Calculated properties

amorphous SiO2 with 4.1 OH per nm², reaction O-H* + Hf(OtBu)4 → O-Hf(OtBu)3* + tBuOH (Hf(OtBu)4 = tetrakis(tert-butoxo)hafnium) at a full inhibitor layer of acetic acid (bound by AcOH + OH* → C2H3O2* + H2O; 3.4 per nm²), less one molecule per cell,, 1.45 nm² cell
functional: HSE06-D3(BJ)//r2SCAN+rVV10
remark: not checked against measurements; one patch of a glass that a learned potential made; the slab has a lower form
ΔE, separated reactants → adsorbed products: -1.27 eV

Si(100)-(2×1):H with H–Si–Si–H dimers, C atom (in C11H21O2; bonded to 4 C; one of 2 alike) of reacted 2,2,6,6-tetramethyl-3,5-heptanedione (enol) (turned into C11H21O2 (with H from the slab, on Si)), surface coverage 0.42 nm⁻²
functional: r2SCAN ΔSCF on r2SCAN+rVV10 geometries
remark: not checked against measurements; other products may be lower
core-level C 1s binding-energy shift (relative to C bonded to 4 C in gaseous Hthd, 1.53, 1.53, 1.54 and 1.54 Å from its heavy neighbours): -1.20 eV
initial-state part of the C 1s shift (relative to C bonded to 4 C in gaseous Hthd, 1.53, 1.53, 1.54 and 1.54 Å from its heavy neighbours): 0.00 eV
final-state (screening) part of the C 1s shift (relative to C bonded to 4 C in gaseous Hthd, 1.53, 1.53, 1.54 and 1.54 Å from its heavy neighbours): -1.20 eV